Calculated properties

At the HSE06 level, TiNbSn₂As₂ (space group P4mm, tetragonal) (under biaxial strain of +4.5% in the (001) plane, other dimensions fixed) shows a calculated band gap of 0.00 eV.

According to HSE03, cubic strontium tin oxide (under biaxial strain of +3% in the (111) plane, other dimensions fixed) has an electron effective mass of 0.20 electron masses.

At the PBEsol+DMFT level, TiSeTe (space group P21/m) shows a largest lasting moment of a d shell in the paramagnet of 0.092 μB, a largest instantaneous moment of a d shell of 1.509 μB and a mass enhancement of the quasiparticles of 1.128.

According to MACE-MPA-0 (machine-learned potential), Co₂CuPtRu₂Si₆ (space group Pm, monoclinic) (remark: doubtful: it relaxed to a cell whose proportions differ from the given one's by over 8%) has a volume of 14.3 Å³ per atom.

According to rVV10, Fe₂Sb₃ (space group R3̄c, rhombohedral) ((0001) biaxial strain, ε = -1.5%) (remark: doubtful) has an orbital moment of the most magnetic element of 0.046 μB, an energy relative to the unstrained cell of 3.702 meV/atom and a mean in-plane stress, positive in tension of -1.976 GPa.

According to r²SCAN, ErCu₂As₂ (space group P3̄m1, trigonal) (at the lattice parameters of UCu₂As₂) has a density of states within about 0.2 eV of the Fermi level of 0.511 states/eV per atom, a spin polarisation near the Fermi level of -5.94 % and a largest spin moment on one atom of 2.850 μB.

According to r²SCAN, ScO₂ (scandium dioxide) (space group P4₂/mnm, tetragonal) has a density of 3.376 g/cm³, a mean distance to the nearest neighbour of 2.073 Å, a lattice constant a of 4.851 Å, a lattice constant c of 3.218 Å and a shortest distance from Sc to another atom of 2.073 Å.

According to r²SCAN, Mo₂GaC (space group P6̄m2, hexagonal) has a volume of 13.1 Å³ per atom.

At the rev-vdW-DF2 level, MgIn₂S₄ (magnesium thioindate) (space group R3̄m, rhombohedral) shows a shear modulus (Hill average) of 16.73 GPa, a Young's modulus (Hill average) of 43.46 GPa, an elastic constant C11 of 80.32 GPa, an elastic constant C12 of 34.27 GPa and an elastic constant C13 of 16.04 GPa.

At the TPSSh level, beta-oxygen (under 1 GPa) shows a largest spin moment on one atom of 0.812 μB.

At the EV93 level, CaGa₄O₇ (space group C2/c, monoclinic) (+0.5% strain applied along the [010] axis) (remark: doubtful) shows a hole mass (harmonic mean over directions) of 1.982 m_e.

According to HSE06, elemental bismuth-I ((101̄0) biaxial strain, ε = -2%) has a calculated band gap of 0.00 eV. Measurements on unstrained Bi (R-3m) find a smallest direct gap of 0.01 eV (semimetal, gap at L point, approximate).

According to PBEsol, Zr₄In₂AlGa (space group Cmmm, orthorhombic) has a volume of 19.9 Å³ per atom.

According to PET-OMat-S (machine-learned potential), TiV₃Mn₄ (space group Fmmm, orthorhombic) has a formation energy of -0.32 eV per atom.

According to HSE06, Pb₃CdTe₄ (space group R3̄m, rhombohedral) ((0001) biaxial strain, ε = -1.2%) has a calculated smallest direct gap of 1.224 eV, a hole mass (harmonic mean over directions) of 0.240 m_e, an energy relative to the unstrained cell of 2.015 meV/atom and a mean in-plane stress, positive in tension of -0.814 GPa.

According to PET-OMat-S (machine-learned potential), AgSc₂AsSe₂ (space group I4̄m2, tetragonal) (at the lattice parameters of AgIn₂AsSe₂) has a shear modulus (Hill average) of 8.15 GPa, a Young's modulus (Hill average) of 22.98 GPa, an elastic constant C11 of 59.49 GPa, an elastic constant C12 of 31.90 GPa, an elastic constant C13 of 37.99 GPa and an elastic constant C33 of 50.47 GPa.